Simulation summary

We ran HSE06-D3(BJ)//r2SCAN+rVV10 on the etch step (*N)2(*NH)SiF + HF(g) + NH3(g) → (*N)(*NH)SiF2 + *NH + NH3(g) (HF breaking the Si-N back bond (to *N), with NH3 as the proton's relay) on amorphous Si3N4 with 4.3 F and 4.3 NH per nm² (at the Si that starts bonded to F at 1.59, N at 1.69, N at 1.80 and N at 1.84 Å, whose 1.84 Å bond breaks, 1.16 nm² cell) (remark: not checked against measurements; one patch of a glass that a learned potential made; one site of one small amorphous model; the surface is metastable, as it has a lower form) and found that its co-adsorption energy of both molecules before reaction (negative if bound) is -1.38 eV.

When the etch step (*O)SiF3 + HF(g) + HF(g) → *OH + HF(g) + SiF4(g) (HF breaking the last Si-O back bond, with a second HF as the proton's relay; once the site has reacted with 2 HF) on amorphous SiO2 with a free OH density of 1.4 nm⁻² (reaction site: Si, initial bonds to F: 1.56, 1.57 and 1.58 Å, to O: 1.59 Å, bond broken: 1.59 Å, cell area: 1.45 nm²) is calculated with HSE06-D3(BJ)//r2SCAN+rVV10 (remark: not checked against measurements; one patch of a glass that a learned potential made; one site of one small amorphous model; the surface is metastable, as it has a lower form), the co-adsorption energy of both molecules before reaction (negative if bound) is -1.15 eV, the reaction energy (from the separated reactants to the separated products) is 0.04 eV, the reaction energy (from the separated reactants to the separated products, at the best site found) is -0.04 eV, the reaction energy (from the separated reactants to the adsorbed products, before desorption) is -0.88 eV and the desorption energy of both gaseous products is 0.92 eV.